Calculated properties

With r2SCAN-D4/SMD//B3LYP-D4, we obtain for acid-mediated hydrolysis of the boron–fluorine bond of the [BF3–F]⁻ ion by H3O⁺ in aqueous medium (1 M etchant, +3 explicit H2O, direct reaction, no adduct formed) (remark: this method missed its lab check) a Gibbs energy barrier at 25 °C (largest rise from the reactants or any minimum reached first) of 115.4 kJ/mol and a log10 of the Eyring rate per bond in s⁻¹ (25 °C, 1 mol/L of etchant) of -7.4. Calculations on the intermediate in the aqueous cleavage of the Si-C bond of Si(OH)3-CH(SiH3)2 (a cluster model of SiC or SiCO) by HF2⁻ (3 further explicit waters, etchant at 1 mol/L, associative path; at this point: adduct) with B3LYP-D4/C-PCM yield a Si-C distance (bond to the leaving group) of 1.883 Å, a Si-F distance (new bond) of 1.760 Å and an angle between the new bond and the bond to the leaving group of 91 degrees.